Formula & Symmetry & System & Theory & Remark & Result \\
\hline
IrO$_{2}$(100) surface & P4$_{2}$/mnm, #136 & 9.0 Å film & r²SCAN & doubtful: the cells may differ in a second way, such as a distortion that only some of them made, so their differences needn't come from the stated change & D(E) averaged from about 0.2 eV below to about 0.2 eV above E$_{F}$ 0.686 states/eV per atom \\
Ag5Cu2 & C2/m & (100) surface, 4.7 Å film & r²SCAN & - & D(E) averaged from about 0.2 eV below to about 0.2 eV above E$_{F}$ 0.277 states/eV per atom \\
VFe$_{2}$Pt$_{2}$(100) surface & C2/m, #12 & 8.9 Å film & r²SCAN & doubtful & D(E) averaged from about 0.2 eV below to about 0.2 eV above E$_{F}$ 0.704 states/eV per atom; near-E$_{F}$ spin polarization -44.70 %; maximum spin magnetic moment on a single atom 3.206 μ_B \\
BaIrSnGe(100) surface & P4/nmm, #129 & 6.3 Å film & LDA & doubtful & D(E) averaged from about 0.2 eV below to about 0.2 eV above E$_{F}$ 0.466 states/eV per atom \\
MgZn$_{2}$ & C2/c, #15 & - & LDA & - & D(E) averaged from about 0.2 eV below to about 0.2 eV above E$_{F}$ 0.262 states/eV per atom \\
Mg$_{6}$Pd$_{5}$Sn(001) surface & Immm, #71 & 13.3 Å film & r²SCAN & doubtful & D(E) averaged from about 0.2 eV below to about 0.2 eV above E$_{F}$ 0.347 states/eV per atom \\
Ca3Ag2Zn & P4/mmm & (101) surface, 13.8 Å film & r²SCAN & - & D(E) averaged from about 0.2 eV below to about 0.2 eV above E$_{F}$ 0.620 states/eV per atom \\
La6PAs5 & C2/m & (010) surface, 19.4 Å film & GGA-PBEsol & - & D(E) averaged from about 0.2 eV below to about 0.2 eV above E$_{F}$ 0.254 states/eV per atom \\
Ca$_{2}$LaRh(110) surface & Cmcm, #63 & 7.5 Å film & GGA-PBEsol & - & D(E) averaged from about 0.2 eV below to about 0.2 eV above E$_{F}$ 0.922 states/eV per atom \\
CrNiN2 & I-42d & (110) surface, 6.1 Å film & r²SCAN & doubtful & D(E) averaged from about 0.2 eV below to about 0.2 eV above E$_{F}$ 0.308 states/eV per atom; near-E$_{F}$ spin polarization 33.72 %; maximum spin magnetic moment on a single atom 1.470 μ_B \\
Y3N2 & R-3m & (11-20) surface, 5.2 Å film & r²SCAN & - & D(E) averaged from about 0.2 eV below to about 0.2 eV above E$_{F}$ 0.765 states/eV per atom \\
MnGa$_{3}$(100) surface & P4$_{2}$/mnm, #136 & 15.4 Å film & r²SCAN & doubtful & D(E) averaged from about 0.2 eV below to about 0.2 eV above E$_{F}$ 0.309 states/eV per atom; near-E$_{F}$ spin polarization 19.12 %; maximum spin magnetic moment on a single atom 4.167 μ_B \\
Nb$_{2}$Sn$_{3}$(001) surface & Cmce, #64 & 7.1 Å film & HSE & - & D(E) averaged from about 0.2 eV below to about 0.2 eV above E$_{F}$ 0.421 states/eV per atom \\
PtCuAl$_{3}$ & P3m1, #156 & - & r²SCAN & - & D(E) averaged from about 0.2 eV below to about 0.2 eV above E$_{F}$ 0.187 states/eV per atom \\
LaAuCu2 & R3m & (11-20) surface, 8.6 Å film & HSE & - & D(E) averaged from about 0.2 eV below to about 0.2 eV above E$_{F}$ 0.475 states/eV per atom \\
Rh$_{8}$Al(110) surface & I4/mmm, #139 & 17.0 Å film & GGA-PBEsol & - & D(E) averaged from about 0.2 eV below to about 0.2 eV above E$_{F}$ 1.476 states/eV per atom \\
MgScZnIn & F-43m & (110) surface, 7.2 Å film & HISS & - & D(E) averaged from about 0.2 eV below to about 0.2 eV above E$_{F}$ 0.448 states/eV per atom \\
Sc$_{4}$PdIn$_{3}$ & - & slab model of the (110) surface, about 9 Å thick (on the ordered crystal's own axes) & HSE12s & - & D(E) averaged from about 0.2 eV below to about 0.2 eV above E$_{F}$ 0.550 states/eV per atom \\
W$_{5}$Mo(110) surface & C2/m, #12 & 12.0 Å film & GGA-PBEsol & - & D(E) averaged from about 0.2 eV below to about 0.2 eV above E$_{F}$ 0.725 states/eV per atom \\
ordered Sn$_{0.4}$Ge$_{0.2}$Si$_{0.4}$ & C2/m, #12 & - & GGA-PBEsol & - & D(E) averaged from about 0.2 eV below to about 0.2 eV above E$_{F}$ 0.057 states/eV per atom; Voigt–Reuss–Hill shear modulus 37.33 GPa; VRH-averaged elastic modulus E 93.18 GPa; Poisson's ratio (Voigt–Reuss–Hill average) 0.248; estimated Vickers hardness (empirical correlation) 5.637 GPa; longitudinal acoustic velocity (polycrystalline average) 4.862 km s⁻¹ \\
VMn$_{2}$Zn(110) surface & P4/mmm, #123 & 4.1 Å film & r²SCAN & doubtful & D(E) averaged from about 0.2 eV below to about 0.2 eV above E$_{F}$ 0.679 states/eV per atom; near-E$_{F}$ spin polarization 4.78 %; maximum spin magnetic moment on a single atom 3.810 μ_B \\
Zr$_{2}$TiSnTe$_{8}$ & P2/m, #10 & 2D slab, 1 layer & LDA & - & D(E) averaged from about 0.2 eV below to about 0.2 eV above E$_{F}$ 0.300 states/eV per atom \\
MoCo$_{5}$Pt$_{6}$(001) surface & Immm, #71 & 5.7 Å film & r²SCAN & doubtful & D(E) averaged from about 0.2 eV below to about 0.2 eV above E$_{F}$ 0.786 states/eV per atom; near-E$_{F}$ spin polarization -43.48 %; maximum spin magnetic moment on a single atom 2.116 μ_B \\
Co$_{2}$AsTe$_{2}$ & P6$_{3}$/mmc, #194 & 2D slab, 2 layers & HSE03 & - & D(E) averaged from about 0.2 eV below to about 0.2 eV above E$_{F}$ 0.185 states/eV per atom \\
Cr4Fe5 & I4/mmm & (100) surface, 8.3 Å film & r²SCAN & doubtful & D(E) averaged from about 0.2 eV below to about 0.2 eV above E$_{F}$ 0.682 states/eV per atom; near-E$_{F}$ spin polarization -13.52 % \\
Mg3In2Ga & - & (010) film, about 14 Å thick ({110} on the underlying tetragonal axes), with Ge for the outermost Ga & HSE & doubtful & D(E) averaged from about 0.2 eV below to about 0.2 eV above E$_{F}$ 0.320 states/eV per atom \\
NbCu$_{2}$(100) surface & I4/mmm, #139 & 4.1 Å film & vdW-DF3-opt2 & - & D(E) averaged from about 0.2 eV below to about 0.2 eV above E$_{F}$ 0.918 states/eV per atom \\
TiNb2 & Cmcm & - & r²SCAN & - & D(E) averaged from about 0.2 eV below to about 0.2 eV above E$_{F}$ 1.419 states/eV per atom \\
Zr$_{2}$Sn(101) surface & I4/mcm, #140 & 8.7 Å film & GGA-PBEsol & - & D(E) averaged from about 0.2 eV below to about 0.2 eV above E$_{F}$ 0.912 states/eV per atom \\
TaNi$_{3}$(0001) surface & R$\bar{3}$m, #166 & 12.8 Å film & HSE & - & D(E) averaged from about 0.2 eV below to about 0.2 eV above E$_{F}$ 0.302 states/eV per atom \\
Au$_{2}$Cu(001) surface & I4/mmm, #139 & 21.9 Å film & r²SCAN & - & D(E) averaged from about 0.2 eV below to about 0.2 eV above E$_{F}$ 0.245 states/eV per atom \\
Ni$_{5}$Ge & Cmmm, #65 & - & HSE & - & D(E) averaged from about 0.2 eV below to about 0.2 eV above E$_{F}$ 0.257 states/eV per atom; near-E$_{F}$ spin polarization 0.33 %; maximum spin magnetic moment on a single atom 0.841 μ_B \\